Simulation summary

We ran DD-RSH-CAM on I on Sb's site in Al8SbAs7 in F-43m (an ordered alloy) and found that its distance from the I atom to its nearest neighbour, Al (charge +2) is 2.80 Å, its displacement of the I atom from the lattice site (charge +2) is 0.02 Å, its distance from the I atom to its nearest neighbour, Al (charge +1) is 2.83 Å, its displacement of the I atom from the lattice site (charge +1) is 0.01 Å, its distance from the I atom to its nearest neighbour, Al (charge 0) is 2.76 Å and its displacement of the I atom from the lattice site (charge 0) is 0.06 Å.
When the reaction Ru(C6H6)(chd)* → Ru(cyclo[CCHCHCHCHCH])(chd)* + H* on Al-terminated RuAl(100) precovered with 16.1 H per nm² (1.61 nm² cell, chd: 1,3-cyclohexadiene) is calculated with rev-vdW-DF2 (remark: this method missed its lab check on clean surfaces' barriers; the barrier may be too high, as the path starts above the reactants' lowest state), the activation barrier from the adsorbed reactant is 1.50 eV.
We ran r²SCAN on the (Mn_Ga–Li_Ga) defect complex in GaN (charge 0, Cs symmetry, atom: the defect's Li, with 4 N as neighbours) and found that its on-site force constant (stiffest axis, with all other atoms held) is 6.54 eV/Å², its on-site force constant (middle axis, with all other atoms held) is 5.99 eV/Å² and its on-site force constant (softest axis, with all other atoms held) is 3.74 eV/Å².
We ran harmonic transition-state theory on rev-vdW-DF2 on the surface reaction Hf(NH)F_ads → HfNF_ads + H_ads on HfN(100), Hf/N termination (remark: this method missed its lab check on barriers; the barrier may be too low, as DFT didn't follow the whole path) and found that its log10 of the forward rate constant in s⁻¹ (200 °C) is 1.3, its log10 of the forward rate constant in s⁻¹ (300 °C) is 3.3, its log10 of the forward rate constant in s⁻¹ (400 °C) is 4.7 and its log10 of the backward rate constant in s⁻¹ (300 °C, per site at unit coverages) is 6.3.
When Ta on Zr's site next to interstitial H in monoclinic ZrO2 in P21/c (charge -1, spin 1/2, about C1 symmetry) is calculated with HSE, the net spin on all the H atoms is 0.00 electrons, the net spin on all the O atoms is 0.22 electrons, the net spin on all the Ta atoms is 0.68 electrons and the net spin on all the Zr atoms is 0.09 electrons.
When a Cl atom (in a molecule with no bond to the surface; bonded to 3 F) of intact adsorbed ClF3 on Si(100)-(2×1):H,OH with one of each on every dimer and all OH along the same edge of the row (surface concentration Γ = 0.85 nm⁻²) is calculated with PBEsol ΔSCF on r2SCAN+rVV10 geometries (remark: not checked against measurements; the surface is metastable, as it has a lower form; at best metastable, as a reacted form is lower; less sure, as electrons probably drifted into a level that the hole pulls down; a charge-transfer final state, so the main line may lie higher; functionals disagree widely), the core-level Cl 2p3/2 binding-energy shift (relative to Cl bonded to 3 F in gaseous ClF3) is -5.68 eV.
When a Zn atom (bonded to 5 O; 3.87 Å from the defect) at an O vacancy (charge +2; the missing O was bonded to 1 Ga and 3 Zn; nearest metals Zn at 2.1 Å, Zn at 2.3 Å, Zn at 2.5 Å, Ga at 3.1 Å and Zn at 3.3 Å) in amorphous GaZnO_x (Ga/Zn = 1/2) is calculated with LAK on r2SCAN geometries (remark: such values missed their lab check; a learned potential made the glass; includes a lasting rearrangement of the glass; the sign means little, as η is near 1), the quadrupole coupling C_Q of ⁶⁷Zn is -23.9 MHz.
When the point defect V_S in sphalerite (ZnS) (spin magnetic moments of 0 and 1 μB in charge states +2 and +1, respectively) is calculated with DD-r2SCAN (remark: one charge is never the lowest (negative U)), the mass-weighted displacement ΔQ between the charge states (+2/+1) is 7.25 amu^½ Å and the largest displacement of an atom between the charge states (+2/+1) is 0.44 Å.
We ran HSE06 on r2SCAN geometries on diamond (space group Fd-3m) doped with 1.56 at.% substitutional gallium on carbon sites (2.8×10²¹ atoms/cm³) (neutral dopants on a regular lattice, r2SCAN cell of the dopant-free crystal, SOC off) (remark: not checked against measurements; its carriers are neither clearly free nor bound) and found that its shift on doping of the lowest level into which the conduction band edge splits (minority spin) is 0.055 eV, its spectral weight of the lowest level into which the conduction band edge splits (minority spin) is 46 %, its shift on doping of the second-lowest level into which the conduction band edge splits (minority spin) is 0.116 eV and its spectral weight of the second-lowest level into which the conduction band edge splits (minority spin) is 47 %.
When the reaction cyclo[C(CH2)CCHCHCH]* → cyclo[C(CH)CCHCHCH]* + H* on Si-terminated PtSi(011) (axes b < a < c) precovered with 15.8 Si per nm² (supercell area of 1.58 nm²) is calculated with harmonic transition-state theory on optB88-vdW//rev-vdW-DF2 (remark: the same calculation in rev-vdW-DF2 missed its lab check on clean surfaces' barriers; the surface itself rearranges; the layer rearranges into a lower form than its reference; an adsorbed state may be short-lived; the layer rearranges into a higher form than its reference, and a lower one may exist; the search may have missed a lower arrangement of the layer), the log10 of the backward rate constant in s⁻¹ (300 °C, per site at unit coverages) is 3.8.
When Al- and Cl-doped o-Hf0.5Zr0.5O2 (Pca2₁), Al on 6.25% of cation sites and Cl on 3.12% of anion sites (zero pressure, one Hf15Zr15Al2O62Cl2 SQS) is calculated with GGA-PBEsol (remark: not checked against measurements), the mean optical permittivity is 5.23.
We ran transition-state theory with Eckart tunneling on CCSD(T)//ωB97X-D3(BJ) on the protolytic elimination of CH4 from Sn(CH3)3I + HI to form Sn(CH3)2I2 in the gas phase (remark: the same calculation in ωB97M-V missed its lab check on rates; its basis overbinds saddles with such heavy atoms, so the barrier is probably too low) and found that its log10 of the rate constant in cm³ molecule⁻¹ s⁻¹ (100 °C, high-pressure limit) is -25.7, its log10 of the rate constant in cm³ molecule⁻¹ s⁻¹ (200 °C, high-pressure limit) is -23.2, its log10 of the rate constant in cm³ molecule⁻¹ s⁻¹ (300 °C, high-pressure limit) is -21.5 and its log10 of the rate constant in cm³ molecule⁻¹ s⁻¹ (400 °C, high-pressure limit) is -20.3.
When a free-standing rutile (P42/mnm) TiO2(110) slab with 6 cation layers (2x1 cell, bare film, Ce-doped at 1 Ti sites, cell area 38 Å², dopants in the 2nd cation layer) is calculated with one-shot HSE06 on r2SCAN+rVV10 orbitals and geometries (remark: not checked against measurements; the k-mesh can miss a band edge), the ionisation energy (face near the dopants) is 8.68 eV and the ionisation energy (far face) is 8.30 eV.
When the reaction Mo(PhEt)2* → Mo(PhEt)* + PhEt* on Mo(110) precovered with 9.1 H per nm² (1.75 nm² cell, PhEt: ethylbenzene) is calculated with harmonic transition-state theory on rev-vdW-DF2 (remark: this method missed its lab check on clean surfaces' barriers; the path may rise further; only an estimate, as no saddle converged; may be too fast, as any rise to the separated fragments isn't counted), the log10 of the forward rate constant in s⁻¹ (200 °C) is -0.4 and the log10 of the forward rate constant in s⁻¹ (300 °C) is 1.9.
When the point defect Mn_Mg in ordered Mg0.75Cd0.25Te in P-43m, cubic (alloy with an ordered atomic arrangement) is calculated with r2SCAN+rVV10, the unpaired electrons (charge +1) is 4, the unpaired electrons (charge 0) is 5, the local moment on the Mn atom (charge +1, in its PAW sphere) is 4.18 μB and the local moment on the Mn atom (charge 0, in its PAW sphere) is 4.40 μB.
We ran r²SCAN on gold interstitial in amorphous WN (largest interstitial voids as initial sites, relaxed, arithmetic mean over sites) (remark: this method missed its lab check; a learned potential made the glass; an estimate, as the glass settled further at some sites; some hops end in hardly any well; single hops understate the barrier to diffusion) and found that its solution energy at the easiest hop's saddle (against bulk Au) is 2.96 eV.